| Formula | Symmetry | System | Theory | Remark | Result |
|---|---|---|---|---|---|
| ordered PtCd0.5Zn0.5 | P4/mmm, tetragonal | J ∥ [010] on (101), single crystal, Fuchs-Sondheimer-type diffuse surfaces with p = 0 | r2SCAN + a Boltzmann size-effect model | not checked against measurements; its bulk resistivity comes from a calculation that missed its lab check | resistivity at 295 K for a film thickness of 5 nm 17.4 uOhm cm; resistivity at 295 K for a film thickness of 10 nm 11.2 uOhm cm; resistivity at 295 K for a film thickness of 20 nm 7.73 uOhm cm |
| one K atom on free-standing monolayer 1H-MoSe2 with two neighbouring empty Se columns | - | - | HSE06+rVV10 on r2SCAN+rVV10 geometries | not checked against measurements | through-plane migration barrier across the sheet from the landing site 1.35 eV |
| dissociation of an isolated TeHBr molecule into TeBr and H⁻ upon capture of a free electron | - | - | r2SCAN-D4//ωB97X-D3(BJ) | not checked against measurements | thermochemical threshold at 0 K 1.81 eV |
| elementary step CH3CO* → CH2CO* + H* on Zn-covered Ir(111) with 15.5 preadsorbed Zn atoms per nm² | - | surface cell area 1.03 nm² | optB88-vdW//rev-vdW-DF2 | the same calculation in rev-vdW-DF2 missed its lab check on clean surfaces' barriers | forward activation barrier from the adsorbed reactant 1.64 eV; reverse activation barrier from the separately adsorbed products 0.49 eV; ETS(covered) − ETS(clean), both relative to the gas phase 2.01 eV |
| N vacancy near the interface of pseudomorphic Al0.25Ga0.75N on GaN(0001) | - | 1.6 Å into the GaN from its (0001) gallium-face interface with Al0.25Ga0.75N (interface 1) | r²SCAN | one site in one model; shallow levels aren't counted | stable charge state for EF from EV to EC in GaN 1 e |
| hydroxylated monoclinic HfO2(-111), with 2.3 terminal OH and 2.3 bridging OH per nm² | - | C atom (bonded to H, O and C, and to O of the surface) of intact adsorbed MeCHO, coverage 0.76 per nm² | r2SCAN ΔSCF on r2SCAN+rVV10 geometries | not checked against measurements; a bond of the surface opens | core-level C 1s binding-energy shift (relative to C bonded to H, O and C in gaseous MeCHO) -1.64 eV; initial-state part of the C 1s shift (relative to C bonded to H, O and C in gaseous MeCHO) 0.42 eV; final-state (screening) part of the C 1s shift (relative to C bonded to H, O and C in gaseous MeCHO) -2.06 eV |
| amorphous InGaZnO4 quenched at 270 K/ps | - | O atom (of a hydroxyl; neighbours Zn at 1.98 Å (which has 4 O), Zn at 2.03 Å (4 O), In at 2.31 Å (4 O); H at 1.000 Å; 1.0 Å from the defect) at interstitial H (charge -1; as a hydroxyl; nearest metals Zn at 2.5 Å, Ga at 2.6 Å, Zn at 2.6 Å, Ga at 2.8 Å and In at 2.8 Å) | LAK ΔSCF on r2SCAN geometries | a learned potential made the glass; it may ionize in a larger cell; metals trap two of the electrons, and in HSE06 such forms are almost never as stable as charge +1; without the cell's charged background, about 0.2 eV higher per unit of positive charge | O 1s core-level binding energy shift relative to the O average in the defect-free film 0.85 eV |
| clean α-Al2O3(0001) | - | F atom (in F5Mo; bonded to Mo; one of 2 alike) of the adsorbed product of the step MoF6 → MoF5* + F*, areal coverage of 0.73 per square nanometer | r2SCAN on r2SCAN+rVV10 geometries | the product may have lower forms; less sure, as electrons probably drifted into a level that the hole pulls down | atoms-in-molecules (AIM) charge on F with the core vacancy present and its charge counted 0.06 e; ΔN_Bader of the adsorbate (core-hole state minus ground state, overestimates charge transfer) 0.54 |